Calculated properties

[r2SCAN] cesium potassium osmium oxide (CsK2OsO4) (space group #119), (100) surface plane, 9.6 Å film: E_surf = 0.4 J/m²
[r2SCAN] Al2Ti5C2N (space group #166), hafnium substitutional on titanium (next to 3 C), 1 in 20: unit cell dimension a = 3.055 Å, c-axis lattice parameter = 48.27 Å, ⟨d⟩ from the doped site to its 3 NNs = 2.165 Å, volumetric strain based on volume per atom = 1.101 %
[HSEsol] Ca-Ga-Al compound Ca2Ga3Al (space group #8), (010) surface plane, 4.5 Å film: calculated band gap = 0.0 eV
[HSE06] Mg-Zr-Ir compound Mg2ZrIr3 (space group #10): DOS within ~0.4 eV of E_F = 0.242 states/eV per atom
[r2SCAN] Cd2HgZnS4 (space group Pm), P substituting for S (next to 3 Cd and 1 Zn), 6.25% P: unit cell dimension a = 6.710 Å, lattice parameter b = 4.022 Å, c-axis lattice parameter = 7.097 Å, ⟨d⟩ from the doped site to its 4 NNs = 2.455 Å, volumetric strain based on volume per atom = -0.066 %
[LDA] Ni-Au compound NiAu2 (space group #12), (001) surface plane, 6.7 Å film: total magnetic moment per atom = 0.1 μ_B/atom
[r2SCAN] Hf4Ir3Cu (space group Pmm2), Mn substituting for Cu, 1 in 4: substitution energy E_sub = 1.5 eV
[SevenNet-l3i5 (machine-learned potential)] GaAl3N3P (space group #6): cell volume per atom = 13 Å3/atom
[PBEsol] indium titanium fluoride (InTiF5) (space group #44), (010) surface plane, 13.4 Å film: E_surf = 0.1 J/m²
[PET-OMat-S (machine-learned potential)] Co4Ru2Ni2Si3Ge (space group #6): VRH shear modulus G = 82.48 GPa, Young's modulus E in the Hill approximation = 218.2 GPa, maximum phonon frequency at Γ (simulation cell) = 419.3 cm-1, mixing energy relative to Ru4Co4Si3Ge and Ni4Co4Si3Ge in the Pm structure = 0.495 meV per atom, Voigt-Reuss-Hill Poisson ratio ν_VRH = 0.323, longitudinal sound speed in the polycrystalline material = 6.119 km/s
[PBEsol+U] uranium oxytelluride (space group #129), neutral uranium vacancy, 24-atom cell (remark: doubtful): DOS within ~0.4 eV of E_F = 0.425 states/eV per atom, spin polarization P close to the Fermi level = -1.15 %
[r2SCAN] Y-Co-Al compound YCo4Al (space group #187), rhodium substitutional on cobalt (6-fold site), 1 in 24: unit cell dimension a = 5.039 Å, c-axis lattice parameter = 3.926 Å, ⟨d⟩ from the doped site to its 6 NNs = 2.490 Å, volumetric strain based on volume per atom = 0.883 %
[HSE06] Mn4FePtNi4 (space group P4/m), (110) surface, 14.1 Å film: DOS within ~0.2 eV of E_F = 0.241 states/eV per atom, spin polarization P close to the Fermi level = -4.48 %, largest single-site spin moment (m_max) = 4.268 Bohr magnetons
[HSE06] MoMgCaBaO6 (space group #216): calculated band gap = 3.5 eV
[r2SCAN] Zr-Ga-Sn compound Zr5GaSn3 (space group #193), titanium substitutional on zirconium (8-fold site), 1 in 20: substitution energy E_sub = 0.4 eV
[vdW-DF2] Al5InP2As4 (space group #156), neutral aluminum-on-indium antisite defect, 48-atom cell, from the pure elements (remark: doubtful: it includes the strain energy of another functional's geometry): ΔE_f = -1.8 eV
[r2SCAN+SOC] Ti-Zn-Ga compound TiZnGa (space group #187), (11-20) surface plane, 8.4 Å film: DOS within ~0.2 eV of E_F = 0.617 states/eV per atom
[HSE06] titanium molybdenum silicide (Ti3MoSi4) (space group #47), neutral carbon interstitial, 32-atom cell: DOS within ~0.4 eV of E_F = 0.410 states/eV per atom
[PBEsol+DMFT] Ti-W compound TiW3 (space group #71), (010) surface plane, 4.4 Å film: largest long-lived d-shell local moment in the paramagnetic state = 0.196 Bohr magnetons, largest instantaneous d-electron local moment = 1.604 Bohr magnetons, quasiparticle mass renormalization = 1.065
[r2SCAN+D3(BJ)] Ag2SrSiSSe3 (space group #1), neutral selenium vacancy (site 1 of 3), 32-atom cell, from the pure elements: ΔE_f = 2.1 eV
[HSE06] niobium rhodium phosphide (NbRhP) (space group #62): formation energy from the elements = -1.1 eV atom⁻¹
[EAM (force field)] Ti-Ta-W compound TiTa6W5 (space group #71), (001) surface plane, 13.6 Å film: E_surf = 2.3 J/m²
[PBEsol] AuAgIn (space group I4mm), (110) surface, 11.2 Å film: E_surf = 0.7 J/m²
[LDA (VWN)] Co-Pd-Pt-Ni compound CoPd2Pt2Ni4 (space group #44): DOS within ~0.4 eV of E_F = 1.478 states/eV per atom, spin polarization P close to the Fermi level = -53.25 %, largest single-site spin moment (m_max) = 1.923 Bohr magnetons